NaGaAl (P4/nmm, no. 129) by DFT (r2SCAN) -> crystal density 3.08 g/cm3, E$_{hull}$ (compound itself excluded from the hull) 23 meV atom⁻¹, N(E$_{F}$) 0.39 per eV per atom
Hg$_{2}$As$_{3}$F (C2/c, no. 15) by r²SCAN+rVV10 -> crystal density 7.69 g/cm3, E$_{hull}$ (compound itself excluded from the hull) 91 meV atom⁻¹, crystal binding energy relative to isolated atoms 2.34 eV/atom
thallium bismuth sulfide (R3m, no. 160) by optB86b-vdW -> crystal density 7.29 g/cm3
NiSi$_{2}$P$_{3}$ (P1, no. 1), spin-paired calculation by DFT (r2SCAN) -> crystal density 3.37 g/cm3, crystal binding energy relative to isolated atoms 4.32 eV/atom, N(E$_{F}$) 0.127 per eV per atom
Mg$_{2}$Ti$_{2}$CO$_{3}$ (R$\bar{3}$m, no. 166) by DFT (r2SCAN) -> crystal density 4.39 g/cm3, crystal binding energy relative to isolated atoms 6.08 eV/atom, N(E$_{F}$) 0.255 per eV per atom
BaTlPb (P3m1, no. 156) by DFT-PBEsol -> crystal density 8.54 g/cm3, N(E$_{F}$) 0.45 per eV per atom
Ca$_{2}$Au$_{2}$Bi (Cmmm, no. 65) by DFT (r2SCAN) -> crystal density 8.96 g/cm3, E$_{hull}$ (compound itself excluded from the hull) 6 meV atom⁻¹, crystal binding energy relative to isolated atoms 3.51 eV/atom, N(E$_{F}$) 0.24 per eV per atom
yellow thallous iodide by rev-vdW-DF2 -> crystal density 7.04 g/cm3, E$_{hull}$ (compound itself excluded from the hull) -149 meV atom⁻¹; vs measured: density 7.09 g/cm³ (yellow)
SrAg (Cmcm, no. 63), spin-paired calculation by DFT (r2SCAN) -> crystal density 5.13 g/cm3, crystal binding energy relative to isolated atoms 2.62 eV/atom, N(E$_{F}$) 0.612 per eV per atom; vs measured: SrAg (orthorhombic, Pnma): density 5.13 g/cm³ (X-ray diffraction)
KTa$_{4}$O$_{9}$F$_{3}$ (P2$_{1}$3, no. 198) by DFT (r2SCAN) -> crystal density 5.42 g/cm3, E$_{hull}$ (compound itself excluded from the hull) 23 meV atom⁻¹, crystal binding energy relative to isolated atoms 6.76 eV/atom
silver monoxide (P2$_{1}$/c, no. 14) by DFT (r2SCAN) -> crystal density 7.60 g/cm3, crystal binding energy relative to isolated atoms 3.01 eV/atom; vs measured: density 7.5 g/cm³ (298 K)
beta-tellurium monoiodide by r²SCAN+rVV10 -> crystal density 5.46 g/cm3, E$_{hull}$ (compound itself excluded from the hull) 0 meV atom⁻¹, crystal binding energy relative to isolated atoms 2.07 eV/atom; vs measured: density 5.56 g/cm³ (β, single crystal, X-ray density, X-ray diffraction)
BaSmFe$_{2}$O$_{5}$ (P4/mmm, no. 123) by DFT (r2SCAN) -> crystal density 6.82 g/cm3, E$_{hull}$ (compound itself excluded from the hull) 11 meV atom⁻¹
tetragonal thallium monosulfide (I4/mcm, no. 140) by r²SCAN+rVV10 -> crystal density 7.61 g/cm3, E$_{hull}$ (compound itself excluded from the hull) -1 meV atom⁻¹, crystal binding energy relative to isolated atoms 3.04 eV/atom; vs measured: density 7.62 g/cm³ (tetragonal)
CaAlSiH (P4/nmm, no. 129) by DFT (r2SCAN) -> crystal density 2.35 g/cm3, E$_{hull}$ (compound itself excluded from the hull) 11 meV atom⁻¹, crystal binding energy relative to isolated atoms 3.63 eV/atom, N(E$_{F}$) 0.04 per eV per atom
TaSbO4 (P-1) by DFT (r2SCAN) -> crystal density 7.32 g/cm3, crystal binding energy relative to isolated atoms 6.02 eV/atom; vs measured: TaSbO4 (stibiotantalite, Pna21): density 7.53 g/cm³
ThCr2Si2-type BaRh$_{2}$As$_{2}$ by DFT (r2SCAN) -> crystal density 7.65 g/cm3, E$_{hull}$ (compound itself excluded from the hull) -102 meV atom⁻¹, crystal binding energy relative to isolated atoms 4.67 eV/atom, N(E$_{F}$) 0.65 per eV per atom
CaZrGeO$_{5}$ (P$\bar{1}$, no. 2) by DFT (r2SCAN) -> crystal density 4.43 g/cm3, E$_{hull}$ (compound itself excluded from the hull) 10 meV atom⁻¹, crystal binding energy relative to isolated atoms 6.21 eV/atom
Li$_{5}$(O$_{2}$)F$_{3}$ (P$\bar{6}$m2, no. 187) by DFT (r2SCAN) -> crystal density 2.52 g/cm3, E$_{hull}$ (compound itself excluded from the hull) 43 meV atom⁻¹, crystal binding energy relative to isolated atoms 4.08 eV/atom
D8m pentamolybdenum trisilicide by DFT (r2SCAN) -> crystal density 8.24 g/cm3, E$_{hull}$ (compound itself excluded from the hull) -27 meV atom⁻¹, crystal binding energy relative to isolated atoms 5.67 eV/atom, N(E$_{F}$) 0.50 per eV per atom; vs measured: density 8.24 g/cm³ (tetragonal)
HfNbSb (Pnma) by DFT (r2SCAN) -> crystal density 10.58 g/cm3, E$_{hull}$ (compound itself excluded from the hull) -9 meV atom⁻¹, crystal binding energy relative to isolated atoms 5.60 eV/atom, N(E$_{F}$) 0.45 per eV per atom
Ca3Cd(TeO3)4 (P-1) by DFT (r2SCAN) -> crystal density 5.21 g/cm3, crystal binding energy relative to isolated atoms 4.41 eV/atom
Th3Ir (I-42m) by DFT (r2SCAN) -> crystal density 13.40 g/cm3, E$_{hull}$ (compound itself excluded from the hull) 83 meV atom⁻¹, crystal binding energy relative to isolated atoms 6.74 eV/atom, N(E$_{F}$) 1.26 per eV per atom
LiB$_{2}$C$_{2}$ (P$\bar{3}$m1, no. 164) by r²SCAN+rVV10 -> crystal density 2.11 g/cm3, E$_{hull}$ (compound itself excluded from the hull) 263 meV atom⁻¹, crystal binding energy relative to isolated atoms 5.97 eV/atom, N(E$_{F}$) 0.23 per eV per atom